PBEsol run on Al₅Cu (space group P4/mmm, tetragonal) finished: electronic density of states near the Fermi level (within about 0.2 eV) = 0.371 states/eV per atom
r2SCAN+SOC run on RuZr₅ (space group C2/m, monoclinic), (100) surface, 5.1 Å film finished: work function φ = 3.5 eV
HISS+SOC run on C₄SiTa₂Zr (space group P3m1, trigonal), (11-20) surface, 8.4 Å film finished: calculated bandgap = 0.0 eV
PBEsol run on Au₂Cu₅Pd₄ (space group C2/m, monoclinic) finished: Debye temperature (elastic) = 277.2 K
HSE06 run on Ag₂Pd₉Pt (space group P4/mmm, tetragonal), neutral silver vacancy defect (VAg), 24-atom cell, from the pure elements (remark: doubtful: it includes the strain energy of another functional's geometry) finished: formation enthalpy = 1.6 eV
HSE06 run on Sc4C2STe (space group Amm2) finished: calculated bandgap = 0.0 eV
PBEsol run on ordered InAs₀.₄Sb₀.₆ (space group C2/m, monoclinic), (100) surface, 11.9 Å film finished: work function φ = 4.3 eV
AM05 run on Mg2YPt9 (space group P4/mmm), Ag substituting for Mg, 1 in 4 (remark: doubtful: it includes the strain energy of another functional's geometry) finished: substitution energy = 2.6 eV
PET-OMat-S+D3(BJ) (machine-learned potential) run on CdMgSe₃Zn (space group P3m1, trigonal), neutral magnesium vacancy defect (VMg) (site 2 of 2), 48-atom cell, from the pure elements finished: formation enthalpy = 4.3 eV
HSE06 run on Sr4Te3 (space group R-3m), neutral Te interstitial, 28-atom cell finished: calculated largest energy gap near the Fermi level = 1.026 eV, calculated occupied-unoccupied gap = 0.202 eV, total magnetization of the cell = 0.000 μ_B, highest spin magnetic moment among all atomic sites = 0.001 μ_B
HSE06 run on GeTi₂ (space group I4/mcm, tetragonal), (101) surface, 15.6 Å film finished: electronic density of states near the Fermi level (within about 0.2 eV) = 0.391 states/eV per atom
r2SCAN run on CrW₂ (space group I4/mmm, tetragonal) finished: V/N = 14 Å³/atom